First-principles data

We ran r²SCAN+rVV10 on H2O adsorbed on a full inhibitor layer of trimethylamine (bound by NMe3 → C3H8N* + ½ H2; 3.2 per nm²) on clean Ru(0001) (1.57 nm² surface unit cell) (remark: includes a rearrangement of the surface) and found that its change in surface dipole moment per simulation cell upon adsorption (positive when its positive end faces outward) is -0.23 e Å, its change in work function upon adsorption is 0.27 eV, its zero-point vibrational energy correction to E_ads is 0.05 eV and its harmonic adsorption entropy at 250 °C and 1 bar is -121 J/(mol K). We ran rev-vdW-DF2//r²SCAN+rVV10 on bis(2,4-dimethylpentadienyl)ruthenium adsorbed on a full inhibitor layer of butanethiol (bound by BuSH → C4H9S* + ½ H2; 6.1 per nm²) on bare Cu(111) (1.48 nm² cell) (remark: not checked against measurements) and found that its molecular adsorption energy (negative if bound) is -0.38 eV. When triisobutylaluminium adsorbed on amorphous Si3N4, surface groups: 4.3 NH2/nm² + 4.3 NH/nm² (2.33 nm² surface unit cell) is calculated with ωB97M-V//r²SCAN+rVV10 (remark: not checked against measurements; one patch of a glass that a learned potential made; the slab has a lower form), the molecular adsorption energy (negative if bound) is -2.09 eV. We ran transition-state theory on optB88-vdW//r²SCAN+rVV10 on the reaction Ru(acac)2(CO)2 → Ru(acac)(CO)2* + acac* (opening one of the surface's Si-Si bonds; Ru(acac)2(CO)2 = bis(acetylacetonato)dicarbonylruthenium) on H-passivated Si(100)-2×1 with each dimer atom bonded to one H (lateral cell area 2.36 nm², under 10 Pa of gas) (remark: r2SCAN+rVV10 missed its lab check on sticking probabilities; a higher saddle may lie on the way; a lower path may exist; other bonds change too; the product can fall back, so it assumes a further step that takes 1 s; the saddle may be that of another motion; with estimated vibrations) and found that its log₁₀ of the net reaction rate per surface site (s⁻¹) at 150 °C, side reactions ignored is -15.9, its log₁₀ of the net reaction rate per surface site (s⁻¹) at 250 °C, side reactions ignored is -15.7, its log₁₀ of the net reaction rate per surface site (s⁻¹) at 350 °C, side reactions ignored is -15.6 and its log₁₀ of the net reaction rate per surface site (s⁻¹) at 450 °C, side reactions ignored is -15.5. When bis(ethylcyclopentadienyl)ruthenium adsorbed on a full inhibitor layer of iodoethane (bound by EtI → C2H5* + I*; 1.7 per nm²), less one molecule per cell, on clean TiN (100) facet (1.78 nm² surface unit cell) is calculated with transition-state theory on rev-vdW-DF2//r²SCAN+rVV10 (remark: not checked against measurements; with estimated vibrations), the activation energy for molecular desorption from the Arrhenius equation at 250 °C is 1.23 eV, the log10 of the rate constant for non-dissociative desorption in s⁻¹ at 150 °C is 3.6, the log10 of the rate constant for non-dissociative desorption in s⁻¹ at 250 °C is 6.4 and the log10 of the rate constant for non-dissociative desorption in s⁻¹ at 350 °C is 8.3. When the reaction [C8H18O3P]* + Mo(CO)6 → [C8H18O3P]Mo(CO)5* + CO at a full inhibitor layer of octylphosphonic acid (bound by OctPO3H2 + OH* → PC8H18O3* + H2O; 4.1 per nm²) on OH-terminated amorphous SiO2 (4.1 OH nm⁻²) (lateral cell area 1.45 nm², under 10 Pa of gas) is calculated with transition-state theory on r²SCAN+rVV10 (remark: not checked against measurements; a higher saddle may lie on the way; one patch of a glass that a learned potential made; the slab has a lower form; with estimated vibrations), the log₁₀ of the net reaction rate per surface site (s⁻¹) at 150 °C, side reactions ignored is -32.8, the log₁₀ of the net reaction rate per surface site (s⁻¹) at 250 °C, side reactions ignored is -26.6 and the log₁₀ of the net reaction rate per surface site (s⁻¹) at 350 °C, side reactions ignored is -22.4. When the reaction C5H15N2Si* → CH3* + C4H12N2Si* at a full inhibitor layer of tris(dimethylamino)(methyl)silane (bound by SiMe(NMe2)3 → SiC5H15N2* + C2H6N*; 1.3 per nm²) on clean W(110) (1.48 nm² surface unit cell) is calculated with rev-vdW-DF2//r²SCAN+rVV10 (remark: r2SCAN+rVV10 missed its lab check on layers' densities and losses; the products may lie far above their lowest places), the reaction energy to the adsorbed products is 1.05 eV. We ran r²SCAN+rVV10 on the reaction O-H* + Ru(EtCp)2 → O-Ru(EtCp)* + EtCpH (Ru(EtCp)2 = bis(ethylcyclopentadienyl)ruthenium) at a full inhibitor layer of (dimethylamino)trimethylsilane (bound by SiMe3(NMe2) + H* → SiC3H9* + C2H7N; 2.7 per nm²), less one molecule per cell, on amorphous MoO3 with 4.1 OH/nm² (model of the native oxide on Mo) (1.46 nm² surface unit cell) (remark: not checked against measurements; a lower path may exist; from a constrained structure, not a true saddle; one patch of a glass that a learned potential made) and found that its ETS − E(separated reactants) is 1.26 eV, its reaction barrier from the adsorbed state is 2.38 eV and its transition-state destabilization by the inhibitor (positive if raised), inhibited minus uninhibited surface at their respective best sites is 1.39 eV. We ran transition-state theory on HSE06-D3(BJ)//r²SCAN+rVV10 on the reaction O-H* + Hf(MeCp)2Me(OMe) → O-Hf(MeCp)2Me* + MeOH (Hf(MeCp)2Me(OMe) = methoxo(methyl)bis(methylcyclopentadienyl)hafnium) at a full inhibitor layer of ethanol (bound by EtOH + OH* → C2H5O* + H2O; 5.9 per nm²), less one molecule per cell, on amorphous HfO2 with 6.7 OH per nm² (1.19 nm² cell, gas at 10 Pa) (remark: not checked against measurements; a spectator ligand has slipped on or left its metal; one patch of a glass that a learned potential made; with estimated vibrations) and found that its log10 of the surface reaction rate constant relative to the adsorbed state, k in s⁻¹, T = 250 °C is -16.3. When the reaction Ru(EtCp)(NC4H4) → Ru(EtCp)* + NC4H4* (Ru(EtCp)(NC4H4) = (ethylcyclopentadienyl)(pyrrolyl)ruthenium) on distorted cubic TaN(100), bare (lateral cell area 1.54 nm², under 10 Pa of gas) is calculated with transition-state theory on r²SCAN+rVV10 (remark: this method missed its lab check on sticking probabilities; a higher saddle may lie on the way; a structure isn't fully relaxed; the ideal slab's distortion is peculiar to this cell), the common logarithm of the rate coefficient for the reverse process (per second) at 250 °C is 6.4. When the reaction SiHCl3 → SiHCl2* + Cl* (with one of the surface's OH pulled off it and onto the Si, so that the unit has no bond to the surface) on amorphous Al2O3 with 7.2 OH per nm² (1.11 nm² cell) is calculated with r²SCAN+rVV10 (remark: one patch of a glass that a learned potential made; other bonds change too; the slab has a lower form), the atoms-in-molecules (AIM) charge of the reacting Al atom at the transition state is 2.60 e, the atoms-in-molecules (AIM) charge of the reacting O atom at the transition state is -1.52 e, the atoms-in-molecules (AIM) charge of the reacting Si atom at the transition state is 3.01 e and the atoms-in-molecules (AIM) charge of the reacting Cl atom at the transition state is -0.76 e. We ran r²SCAN+rVV10 on MoCl5 adsorbed on a full inhibitor layer of butanethiol (bound by BuSH → C4H9S* + ½ H2; 6.1 per nm²) on clean Co(0001) (1.47 nm² surface unit cell) (remark: not checked against measurements; the adsorbed precursor is ionized, so this holds only at about one per cell) and found that its molecular adsorption energy (negative if bound) is -1.23 eV.